SOGGA gives HgMnSeTe in P3m1, trigonal a density of states within about 0.2 eV of the Fermi level of 0.201 states/eV per atom, a spin polarisation near the Fermi level of -58.60 % and a largest spin moment on one atom of 4.321 μB.
SevenNet-l3i5 (machine-learned potential) gives AgCu5Ni2 in I4/mmm, tetragonal (remark: without LO-TO splitting) a highest zone-center phonon frequency of 268 cm⁻¹.